Simulation summary

| crystal | symmetry | case | functional | remark | result |
|---|---|---|---|---|---|
| Nb2CN | R-3m | - | PBEsol | - | density of states within about 0.2 eV of the Fermi level 0.314 states/eV per atom; mean Fermi velocity 7.263 10⁵ m/s |
| TaNb3P3N | No. 6 | - | PBEsol | - | density of states within about 0.4 eV of the Fermi level 0.248 states/eV per atom; energy of mixing from TaNb3N4 and TaNb3P4 in the Pmm2 structure 173 meV/atom |
| Ga3Al3P2As4 | Cm | - | PBEsol | doubtful: it includes the strain energy of another functional's geometry | energy of formation -0.4 eV/atom |
| 1T-HfS2 | No. 164 | atomically thin sheet, 1-layer | PET-OMAD-S+D3(BJ) (machine-learned potential) | - | cleavage energy 0.6 J/m2 |